Relaxed structures from a DFT study of interstitial O near the interface of amorphous Al2O3 on amorphous In3GaZn2O8

They can include metastable forms and reference structures, such as a clean host or a free molecule. Learned potentials proposed many of the starting structures, and made any amorphous part.

A periodic cell (Al52Ga10In30O159Zn20), relaxed in HSE06:
271
Lattice="11 0 0 0 11 0 0 0 26.1985" pbc="T T T"
O 7.529 9.471 0.219
O 0.331 10.062 0.182
In 8.245 3.539 0.366
In 2.565 3.723 0.649
O 5.522 7.174 0.61
Zn 6.973 0.247 0.8
Zn 3.619 0.33 0.765
O 9.248 5.166 1.016
Ga 5.718 5.282 1.031
In 9.381 9.097 1.03
O 5.977 3.196 1.132
In 3.452 7.449 1.08
O 1.303 7.71 1.127
O 3.849 5.202 1.413
In 0.1 6.004 1.402
Zn 0.04 2.396 1.609
O 9.166 2.264 1.685
O 3.258 9.662 1.728
O 3.286 2.023 1.924
Zn 1.32 9.72 1.928
O 1.041 3.941 2.281
O 9.438 7.493 2.349
O 5.855 0.155 2.395
O 8.828 10.527 2.494
O 0.85 0.77 2.565
O 6.526 5.639 2.72
Zn 8.465 5.723 2.708
In 5.337 2.143 2.772
O 3.883 7.236 3.137
Zn 4.047 5.136 3.417
Ga 10.28 0.067 3.471
Ga 2.326 1.515 3.476
Zn 8.834 2.716 3.506
O 0.528 6.467 3.587
O 0.204 9.42 3.588
In 4.203 9.413 3.572
O 7.132 1.966 3.958
O 9.409 4.483 4.022
Ga 10.167 7.718 4.051
In 7.21 10.698 4.094
O 4.687 3.492 4.21
O 6.093 8.935 4.154
O 3.527 0.331 4.273
In 0.603 4.394 4.318
Zn 2.276 7.057 4.273
In 6.36 6.887 4.477
O 10.032 1.493 4.561
O 2.595 5.219 4.831
O 1.744 2.529 4.906
O 8.472 7.109 4.904
O 2.835 8.694 5.175
Zn 1.081 9.47 5.358
O 8.838 10.148 5.422
In 6.29 2.862 5.647
O 6.813 4.975 5.672
O 10.755 8.066 5.847
Zn 4.344 0.464 6.019
O 6.373 0.48 6.009
O 4.963 6.9 6.032
In 8.905 4.958 6.055
In 3.109 3.82 6.199
O 0.049 4.804 6.305
In 9.127 0.998 6.375
Zn 1.133 1.55 6.553
O 4.506 2.324 6.628
O 8.106 2.92 6.748
In 8.777 8.369 6.684
O 1.088 10.614 6.856
In 3.787 8.219 7.026
Zn 0.275 6.549 7.055
Zn 5.719 5.562 7.18
O 10.538 1.904 7.55
O 9.275 6.429 7.603
O 4.301 10.229 7.558
O 2.111 2.789 7.763
O 1.671 7.739 7.84
O 7.091 8.739 7.769
O 4.151 4.642 8.02
In 6.403 10.739 8.037
Ga 0.866 9.437 8.216
O 8.397 0.38 8.285
In 4.074 2.501 8.714
In 8.048 2.454 8.826
O 6.575 5.731 8.874
O 10.138 9.147 8.879
O 6.077 1.803 9.016
In 0.38 3.06 9.027
O 4.245 7.863 9.07
Zn 8.548 5.578 9.241
O 9.419 3.855 9.517
In 6.477 7.827 9.54
Zn 2.151 7.493 9.802
O 1.768 9.646 9.816
In 3.897 9.993 9.764
O 3.301 0.982 9.869
In 4.635 5.373 9.975
O 6.002 9.89 10.104
In 9.412 10.904 10.063
O 10.868 1.357 10.376
O 1.691 3.817 10.435
O 8.428 7.182 10.437
Ga 10.069 8.002 10.412
Zn 1.579 0.507 10.635
O 0.432 6.854 10.617
O 4.535 3.381 10.682
O 8.12 1.416 10.803
O 3.079 6.373 11.077
Zn 6.181 2.244 11.161
O 5.851 6.555 11.231
Ga 2.932 2.941 11.58
O 9.871 9.469 11.58
In 9.46 2.599 11.838
O 7.615 3.764 11.836
In 1.293 5.369 11.91
O 3.697 9.508 11.936
Zn 5.699 10.31 12.147
Zn 7.61 6.763 12.233
O 2.14 1.421 12.282
In 4.431 7.509 12.34
O 10.665 4.042 12.534
O 5.559 1.138 12.601
O 7.655 4.815 12.832
O 6.208 8.595 12.837
O 2.838 4.214 12.879
O 10.156 1.302 13.395
Ga 9.94 8.995 13.377
O 8.651 7.67 13.618
Ga 0.971 1.467 13.673
In 2.537 9.47 13.68
O 0.647 8.44 13.812
O 0.787 5.722 14.018
O 3.38 7.55 14.042
Ga 6.017 1.646 14.302
O 5.556 3.558 14.323
Al 10.933 4.228 14.252
Al 7.244 4.083 14.412
O 7.769 2.385 14.515
Zn 3.808 4.308 14.454
O 1.499 10.993 14.596
In 7.112 8.743 14.668
O 0.99 2.921 14.786
O 6.481 10.722 14.829
O 9.438 9.966 14.896
Al 0.74 7.122 14.999
In 9.216 1.091 15.309
O 9.579 4.44 15.365
O 7.258 5.562 15.459
O 3.126 9.386 15.771
O 4.068 5.776 15.907
O 10.197 7.277 15.916
Al 3.655 7.637 15.875
Al 8.948 5.992 16.032
O 5.651 7.698 15.968
O 5.317 1.559 16.113
O 1.936 6.888 16.236
O 3.05 3.541 16.316
Al 1.899 10.537 16.311
Al 9.78 8.986 16.37
Al 6.255 0.125 16.53
Al 5.751 5.886 16.467
Al 1.268 2.667 16.575
O 10.451 2.09 16.748
Al 2.416 5.216 16.73
O 8.08 8.501 16.66
O 7.968 0.4 16.933
O 2.103 1.163 16.911
O 0.331 9.746 16.944
Al 4.576 2.889 17.013
O 0.718 4.364 17.066
Al 9.811 3.692 17.281
O 5.722 4.226 17.308
Al 6.551 8.277 17.536
O 5.531 9.833 17.458
O 8.903 5.268 17.661
O 8.068 2.96 17.792
O 3.861 7.755 17.887
O 6.616 6.449 18.009
Al 7.278 4.507 18.146
O 2.612 10.286 18.239
Al 7.967 1.339 18.413
Al 4.09 9.409 18.357
O 4.188 2.099 18.519
O 2.577 5.336 18.481
Al 2.554 1.17 18.743
Al 0.848 9.669 18.685
O 1.453 2.621 18.8
Al 2.698 6.995 18.973
O 6.47 0.691 19.14
O 10.231 3.564 19.135
Al 1.102 4.421 19.07
O 1.333 8.057 19.185
O 6.827 8.575 19.289
O 10.153 9.156 19.267
O 9.342 0.981 19.444
Al 10.901 1.927 19.521
O 0.066 5.825 19.453
O 0.796 0.263 19.551
Al 7.216 6.85 19.737
O 7.484 4.796 19.9
Al 9.447 5.098 19.895
Al 10.66 7.498 19.916
Al 5.068 1.606 19.993
O 8.929 6.865 20.049
O 4.524 9.409 20.148
Al 6.369 10.046 20.289
Al 9.481 10.417 20.267
O 3.338 0.927 20.436
O 3.426 6.834 20.568
O 1.828 4.365 20.909
O 5.925 6.448 20.908
O 5.906 2.89 20.987
O 7.965 10.269 21.059
O 0.448 1.953 21.266
Al 6.131 4.688 21.331
Al 4.818 7.824 21.305
O 5.573 0.423 21.375
Al 0.954 0.242 21.455
O 2.064 9.865 21.548
Al 3.78 10.521 21.485
O 9.832 4.677 21.593
O 0.134 7.486 21.63
Al 2.932 5.543 21.65
O 10.412 10.452 21.735
O 6.147 8.857 21.975
Al 1.363 3.146 22.087
O 4.346 4.619 22.223
Al 6.502 1.732 22.309
Al 1.683 8.197 22.384
Al 0.089 5.794 22.491
O 3.605 8.316 22.587
Al 7.542 9.631 22.644
O 8.161 2.333 22.688
O 7.17 4.886 22.839
O 1.861 6.346 22.8
O 2.743 2.458 23.019
Al 8.826 4.155 22.961
O 0.61 4.084 23.328
O 3.972 10.958 23.284
O 1.008 0.458 23.431
Al 10.429 10.022 23.42
Al 4.128 3.434 23.519
O 8.953 8.931 23.452
O 7.012 0.12 23.561
O 5.569 2.418 23.69
O 9.768 5.911 23.723
Al 2.641 0.895 23.877
O 0.725 8.843 23.853
O 4.972 6.461 24.096
Al 8.537 1.54 24.247
Al 6.517 5.782 24.233
Al 4.101 7.924 24.211
Al 5.397 10.818 24.335
Al 9.202 7.402 24.382
O 9.815 0.342 24.551
O 9.334 3.384 24.593
O 7.514 7.138 24.829
O 5.335 9.118 24.814
Al 0.067 3.833 24.959
Al 0.524 0.601 25.336
O 3.989 3.394 25.303
O 2.774 8.044 25.342
O 2.341 0.618 25.55
O 7.447 1.806 25.635
Al 5.663 2.579 25.586
O 6.573 4.64 25.585
Al 0.978 8.41 25.605
O 5.175 0.77 25.818
O 10.224 7.779 25.758
Al 6.493 8.218 25.81
O 0.442 2.316 25.85
O 1.01 4.92 25.979

A periodic cell (Al52Ga10In30O159Zn20), relaxed in HSE06:
271
Lattice="11 0 0 0 11 0 0 0 26.1985" pbc="T T T"
O 7.529 9.466 0.234
O 0.323 10.055 0.197
In 8.238 3.53 0.381
O 5.519 7.176 0.611
In 2.565 3.732 0.657
Zn 6.946 0.235 0.801
Zn 3.603 0.323 0.767
O 9.232 5.169 1.024
Ga 5.725 5.29 1.042
O 5.974 3.193 1.135
In 3.45 7.45 1.091
O 1.3 7.703 1.136
In 9.377 9.09 1.059
O 3.852 5.209 1.409
In 0.092 5.998 1.417
Zn 0.044 2.39 1.615
O 9.171 2.257 1.687
O 3.26 9.656 1.737
O 3.289 2.02 1.913
Zn 1.322 9.715 1.943
O 1.04 3.945 2.281
O 5.85 0.128 2.412
O 9.451 7.487 2.38
O 8.844 10.509 2.537
O 0.851 0.766 2.568
O 6.515 5.654 2.744
Zn 8.454 5.727 2.723
In 5.342 2.124 2.768
O 3.904 7.24 3.146
Zn 4.094 5.149 3.409
Ga 10.298 0.061 3.507
Ga 2.331 1.518 3.465
Zn 8.861 2.717 3.512
O 0.551 6.473 3.601
O 0.233 9.419 3.62
In 4.239 9.421 3.571
O 7.152 1.964 3.928
O 9.427 4.492 4.022
Ga 10.189 7.716 4.083
In 7.234 10.691 4.117
O 4.708 3.492 4.188
O 6.115 8.919 4.183
O 3.514 0.326 4.271
In 0.625 4.403 4.323
Zn 2.297 7.07 4.279
O 10.041 1.496 4.576
In 6.387 6.884 4.56
O 2.637 5.24 4.827
O 1.769 2.547 4.887
O 8.508 7.119 4.953
O 2.911 8.673 5.204
Zn 1.15 9.454 5.376
O 8.849 10.165 5.483
In 6.313 2.865 5.61
O 6.831 4.98 5.662
O 10.802 8.073 5.871
Zn 4.322 0.494 6.017
O 6.345 0.493 5.961
In 8.929 4.978 6.057
In 3.136 3.852 6.192
O 5.121 6.917 6.243
O 0.073 4.823 6.306
In 9.143 1.044 6.419
Zn 1.197 1.53 6.515
O 4.526 2.366 6.612
O 8.132 2.944 6.727
In 8.834 8.395 6.741
O 1.232 10.601 6.867
Zn 0.318 6.558 7.075
In 3.851 8.258 7.083
Zn 5.832 5.457 7.291
O 10.634 1.844 7.527
O 9.299 6.435 7.628
O 4.305 10.289 7.578
O 2.126 2.816 7.728
O 7.126 8.746 7.83
O 1.728 7.743 7.861
In 6.404 10.782 7.993
O 4.152 4.679 8.069
Ga 0.935 9.456 8.239
O 8.341 0.505 8.281
In 4.01 2.504 8.698
In 7.802 2.755 8.831
O 10.175 9.19 8.838
O 6.81 4.826 8.882
O 5.965 1.731 8.963
In 0.383 3.017 9.018
O 4.29 8.007 9.155
Zn 8.621 5.578 9.279
O 9.487 3.825 9.569
In 6.491 8.085 9.67
Zn 2.25 7.469 9.794
O 3.225 1.039 9.935
O 1.811 9.643 9.861
In 3.945 10.096 9.852
In 4.792 5.188 10.022
In 9.323 10.983 10.016
O 6.048 10.073 10.123
O 10.828 1.352 10.385
O 1.736 3.757 10.411
O 8.453 7.24 10.369
Ga 10.126 8.052 10.379
O 0.489 6.893 10.618
Zn 1.498 0.458 10.667
O 4.561 3.257 10.721
O 8.03 1.504 10.763
Zn 6.074 1.863 11.015
O 5.926 6.573 11.026
O 3.163 6.291 11.052
O 9.866 9.522 11.538
Ga 2.931 2.836 11.57
In 9.426 2.683 11.736
O 7.623 3.842 11.914
In 1.341 5.324 11.86
O 3.775 9.533 12.027
Zn 7.673 6.806 12.173
O 2.097 1.353 12.308
In 4.444 7.47 12.268
O 10.719 4.036 12.463
O 5.447 1.192 12.694
Zn 5.604 10.29 12.739
O 7.809 4.953 12.828
O 6.247 8.429 12.791
O 2.855 4.141 12.867
O 10.084 1.335 13.347
Ga 9.952 9.06 13.342
O 8.726 7.69 13.577
Ga 0.897 1.449 13.659
In 2.51 9.452 13.685
O 0.643 8.432 13.779
O 0.812 5.699 13.999
O 3.424 7.529 14.017
Ga 5.944 2.02 14.225
Al 10.897 4.236 14.182
O 5.669 3.859 14.324
Al 7.485 4.23 14.428
Zn 3.84 4.463 14.394
O 7.736 2.448 14.532
O 1.431 10.973 14.596
In 7.136 8.531 14.677
O 6.359 10.46 14.691
O 0.914 2.914 14.763
O 9.456 9.982 14.894
Al 0.73 7.109 14.96
O 9.432 4.495 15.153
In 9.169 1.103 15.256
O 7.279 5.707 15.478
O 3.094 9.379 15.756
O 5.258 1.572 15.947
O 4.051 5.776 15.931
O 10.211 7.273 15.911
Al 3.641 7.63 15.87
Al 8.971 6.002 16.046
O 5.623 7.689 15.999
O 1.919 6.879 16.208
Al 6.153 0.069 16.314
O 3.012 3.539 16.295
Al 1.861 10.532 16.304
Al 9.783 8.982 16.352
Al 1.227 2.665 16.531
Al 5.748 5.874 16.468
O 10.397 2.082 16.723
Al 2.377 5.206 16.717
O 8.093 8.479 16.677
O 7.828 0.422 16.812
O 2.06 1.163 16.899
Al 4.547 2.877 16.965
O 0.314 9.736 16.958
O 0.651 4.341 17.057
O 5.723 4.198 17.278
Al 9.779 3.616 17.393
O 5.506 9.859 17.424
Al 6.539 8.289 17.537
O 8.901 5.203 17.627
O 8.043 2.922 17.834
O 3.839 7.762 17.887
O 6.607 6.429 18.022
Al 7.259 4.483 18.155
O 2.595 10.285 18.229
Al 7.91 1.265 18.357
Al 4.082 9.417 18.352
O 4.202 2.052 18.464
O 2.537 5.328 18.468
Al 2.543 1.164 18.725
Al 0.836 9.65 18.694
O 1.429 2.604 18.815
Al 2.692 6.985 18.973
Al 1.089 4.401 19.093
O 6.464 0.652 19.18
O 10.205 3.526 19.19
O 1.32 8.034 19.188
O 6.805 8.574 19.284
O 10.143 9.128 19.278
O 9.323 0.92 19.371
Al 10.882 1.884 19.538
O 0.034 5.795 19.462
O 0.781 0.239 19.569
Al 7.197 6.844 19.736
O 7.479 4.779 19.906
Al 9.423 5.079 19.943
Al 10.648 7.476 19.924
Al 5.064 1.589 19.978
O 8.911 6.848 20.053
O 4.508 9.405 20.147
Al 6.355 10.043 20.301
Al 9.463 10.391 20.265
O 3.338 0.927 20.411
O 3.417 6.813 20.566
O 1.817 4.348 20.915
O 5.913 6.437 20.91
O 5.888 2.881 20.98
O 7.953 10.254 21.07
O 0.425 1.933 21.28
Al 6.115 4.678 21.34
Al 4.802 7.814 21.308
O 5.55 0.415 21.392
Al 0.932 0.223 21.473
Al 3.771 10.528 21.482
O 9.819 4.666 21.626
O 0.126 7.467 21.636
O 2.059 9.861 21.555
Al 2.92 5.532 21.66
O 10.391 10.435 21.741
O 6.133 8.846 21.974
Al 1.346 3.13 22.095
O 4.333 4.605 22.228
Al 6.485 1.726 22.307
Al 1.673 8.186 22.395
Al 0.08 5.784 22.52
O 3.59 8.297 22.591
O 8.144 2.322 22.695
Al 7.528 9.616 22.654
O 7.155 4.877 22.846
O 1.852 6.333 22.811
O 2.729 2.439 23.018
Al 8.805 4.138 22.983
O 0.606 4.073 23.34
O 3.955 10.944 23.289
O 0.99 0.441 23.435
Al 10.412 10.009 23.43
Al 4.113 3.418 23.523
O 8.939 8.918 23.462
O 7.004 0.11 23.568
O 5.556 2.406 23.692
O 9.764 5.905 23.748
Al 2.623 0.878 23.882
O 0.711 8.829 23.861
O 4.962 6.455 24.094
Al 6.506 5.778 24.242
Al 4.094 7.919 24.217
Al 8.516 1.519 24.254
Al 5.384 10.815 24.337
Al 9.194 7.396 24.403
O 9.801 0.33 24.559
O 9.322 3.372 24.603
O 7.503 7.134 24.835
O 5.333 9.114 24.814
Al 0.056 3.824 24.969
Al 0.508 0.59 25.349
O 3.979 3.385 25.304
O 2.768 8.045 25.348
O 2.325 0.601 25.553
O 7.433 1.798 25.643
Al 5.655 2.576 25.593
O 6.567 4.638 25.592
Al 0.971 8.405 25.619
O 5.165 0.762 25.824
O 10.214 7.778 25.777
Al 6.49 8.22 25.817
O 0.433 2.306 25.853
O 0.999 4.915 25.985

A periodic cell (Al52Ga10In30O159Zn20, charge -2), relaxed in HSE06:
271
Lattice="11 0 0 0 11 0 0 0 26.1985" pbc="T T T"
O 7.546 9.47 0.226
O 0.322 10.055 0.202
In 8.233 3.536 0.387
In 2.581 3.769 0.649
O 5.532 7.198 0.599
Zn 6.953 0.229 0.814
Zn 3.595 0.35 0.775
O 9.238 5.173 1.032
Ga 5.743 5.315 1.035
O 5.986 3.202 1.117
In 3.468 7.48 1.099
O 1.313 7.713 1.13
In 9.385 9.089 1.067
O 3.869 5.242 1.396
In 0.096 6.017 1.423
Zn 0.049 2.442 1.61
O 9.179 2.28 1.704
O 3.263 9.681 1.745
O 3.286 2.056 1.897
Zn 1.329 9.715 1.953
O 1.046 4 2.265
O 5.854 0.148 2.408
O 9.477 7.494 2.384
O 0.864 0.818 2.547
O 8.847 10.512 2.546
O 6.532 5.692 2.728
Zn 8.47 5.738 2.743
In 5.357 2.14 2.759
O 3.905 7.278 3.149
Zn 4.136 5.198 3.417
Ga 10.319 0.108 3.466
Ga 2.337 1.573 3.469
Zn 8.867 2.734 3.545
O 0.566 6.521 3.606
O 0.242 9.466 3.62
In 4.24 9.457 3.596
O 7.153 1.985 3.93
O 9.443 4.513 4.038
O 4.75 3.53 4.131
Ga 10.187 7.751 4.117
O 6.132 8.963 4.155
In 7.249 10.737 4.163
O 3.514 0.374 4.26
In 0.647 4.456 4.317
Zn 2.307 7.116 4.312
O 10.011 1.479 4.581
In 6.44 6.941 4.579
O 2.675 5.281 4.815
O 1.761 2.603 4.879
O 8.525 7.207 4.962
O 2.92 8.725 5.222
Zn 1.159 9.511 5.401
In 6.288 2.927 5.605
O 6.856 5.045 5.647
O 8.78 10.209 5.616
O 10.816 8.142 5.877
O 6.31 0.544 5.958
Zn 4.293 0.563 6.03
In 8.965 4.952 6.1
In 3.057 3.963 6.282
O 0.134 4.922 6.28
O 5.17 7.019 6.255
In 9.168 1.082 6.495
Zn 1.199 1.607 6.552
O 4.476 2.454 6.572
O 8.096 2.969 6.7
In 8.851 8.456 6.871
O 1.146 10.682 6.884
Zn 0.342 6.638 7.086
In 3.878 8.312 7.143
Zn 5.861 5.544 7.291
O 10.605 2.165 7.372
O 9.31 6.472 7.582
O 4.296 10.351 7.561
O 2.122 2.852 7.788
O 1.767 7.795 7.873
O 4.129 4.788 8.016
In 6.435 10.842 7.971
O 7.178 8.838 8.057
Ga 0.922 9.498 8.253
O 8.378 0.622 8.416
In 4.025 2.556 8.687
O 6.808 4.839 8.835
O 10.18 9.13 8.773
O 5.994 1.831 8.864
In 7.818 2.865 8.864
In 0.302 3.052 9.096
Zn 8.568 5.694 9.224
O 4.305 8.12 9.219
O 9.46 3.984 9.472
Zn 2.284 7.549 9.873
O 1.802 9.656 9.867
In 3.928 10.116 9.876
O 3.298 1.081 9.955
In 4.736 5.27 9.98
In 6.586 8.367 10.04
O 10.957 1.242 10.132
O 6.015 10.425 10.091
In 9.27 0.177 10.239
O 1.7 3.801 10.429
O 8.511 7.262 10.4
Ga 10.15 8.105 10.366
Zn 1.558 0.465 10.676
O 4.552 3.32 10.665
O 0.512 6.95 10.668
Zn 5.98 1.52 10.851
O 8.011 1.768 10.923
O 5.989 6.562 10.887
O 3.182 6.321 11.093
Ga 2.95 2.868 11.54
O 9.844 9.57 11.535
In 1.286 5.321 11.869
O 3.727 9.508 12.034
Zn 7.746 6.477 12.085
O 2.129 1.379 12.291
In 4.588 7.384 12.343
O 6.352 8.748 12.275
In 8.913 2.833 12.467
O 10.641 3.943 12.58
O 5.36 1.254 12.662
O 7.799 4.601 12.679
Zn 5.481 10.366 12.77
O 2.804 4.144 12.852
Ga 9.889 8.995 13.327
O 10.137 1.25 13.359
O 8.686 7.606 13.485
Ga 0.932 1.441 13.636
O 6.037 6.447 13.578
In 2.475 9.38 13.67
O 0.593 8.384 13.786
Al 6.757 4.925 14.017
O 0.847 5.674 14.001
O 3.403 7.532 14.036
Ga 5.99 2.02 14.187
O 7.801 2.14 14.219
O 5.489 3.777 14.341
Al 10.979 4.198 14.271
Zn 3.666 4.421 14.445
In 6.922 8.242 14.422
O 1.45 10.943 14.571
O 6.215 10.194 14.67
O 1.002 2.863 14.798
O 9.469 9.927 14.873
Al 0.722 7.072 14.978
In 9.213 1.007 15.264
O 9.707 4.401 15.479
O 7.3 5.554 15.615
O 3.064 9.329 15.799
O 5.329 1.506 15.907
O 10.19 7.205 15.903
Al 3.621 7.587 15.877
O 4.027 5.726 15.97
Al 8.982 5.904 16.116
O 5.583 7.633 16.065
O 1.901 6.821 16.239
Al 6.153 10.945 16.237
O 3.049 3.476 16.325
Al 9.732 8.911 16.308
Al 1.826 10.481 16.273
Al 1.276 2.599 16.567
Al 5.715 5.841 16.553
O 8.072 8.41 16.634
O 7.811 0.353 16.772
O 10.45 1.997 16.752
Al 2.407 5.158 16.775
O 2.098 1.087 16.9
Al 4.592 2.797 16.945
O 0.285 9.682 16.945
O 0.751 4.279 17.124
Al 9.81 3.607 17.266
O 5.694 4.149 17.341
O 5.505 9.833 17.445
Al 6.561 8.267 17.509
O 8.058 2.879 17.762
O 8.923 5.189 17.756
O 3.82 7.716 17.918
Al 7.27 4.425 18.144
O 6.6 6.389 18.059
Al 7.909 1.227 18.302
Al 4.074 9.371 18.342
O 2.582 10.232 18.281
O 4.23 1.959 18.441
O 2.573 5.285 18.523
Al 2.571 1.098 18.716
Al 0.817 9.601 18.676
O 1.466 2.534 18.822
Al 2.678 6.951 18.998
O 10.232 3.482 19.139
Al 1.091 4.346 19.076
O 6.492 0.628 19.191
O 1.304 7.997 19.203
O 9.309 0.885 19.341
O 6.825 8.551 19.275
O 10.129 9.084 19.286
Al 10.879 1.842 19.483
O 0.058 5.759 19.475
O 0.743 0.183 19.562
Al 7.2 6.822 19.73
O 7.464 4.707 19.911
Al 9.424 5.033 19.86
Al 10.637 7.436 19.925
Al 5.076 1.543 19.971
O 8.908 6.803 20.061
O 4.523 9.369 20.152
Al 6.369 10.017 20.277
Al 9.465 10.369 20.25
O 3.34 0.893 20.42
O 3.411 6.797 20.593
O 1.82 4.311 20.921
O 5.917 6.41 20.909
O 5.871 2.842 20.988
O 7.958 10.23 21.07
O 0.42 1.9 21.254
Al 6.131 4.645 21.314
Al 4.811 7.789 21.311
Al 0.926 0.192 21.433
O 5.554 0.374 21.392
Al 3.775 10.489 21.48
O 9.81 4.641 21.588
O 0.119 7.447 21.639
O 2.054 9.838 21.561
Al 2.918 5.497 21.661
O 10.385 10.418 21.737
O 6.147 8.806 21.992
Al 1.333 3.092 22.082
O 4.335 4.582 22.232
Al 6.488 1.692 22.301
Al 1.671 8.158 22.39
Al 0.07 5.755 22.481
O 3.593 8.293 22.593
O 8.143 2.304 22.689
Al 7.535 9.599 22.651
O 7.155 4.855 22.838
O 1.846 6.305 22.806
O 2.718 2.413 23.02
Al 8.807 4.12 22.953
O 0.588 4.041 23.322
O 3.951 10.927 23.291
O 0.972 0.416 23.441
Al 10.429 10.017 23.428
Al 4.113 3.385 23.51
O 8.953 8.92 23.467
O 7.007 0.099 23.564
O 5.555 2.371 23.692
O 9.769 5.891 23.729
Al 2.608 0.849 23.873
O 0.714 8.813 23.861
O 4.975 6.463 24.087
Al 6.517 5.778 24.223
Al 4.107 7.925 24.215
Al 8.519 1.523 24.256
Al 5.385 10.821 24.333
Al 9.215 7.389 24.389
O 9.796 0.33 24.568
O 9.312 3.37 24.595
O 7.518 7.136 24.817
O 5.343 9.121 24.812
Al 0.048 3.828 24.958
O 3.988 3.388 25.293
O 2.782 8.055 25.349
Al 0.5 0.594 25.358
O 2.318 0.601 25.551
O 7.436 1.795 25.645
Al 5.656 2.567 25.59
O 6.583 4.658 25.587
Al 0.978 8.403 25.617
O 5.162 0.761 25.824
O 0.42 2.312 25.849
O 10.223 7.768 25.776
Al 6.509 8.225 25.8
O 0.996 4.922 25.967
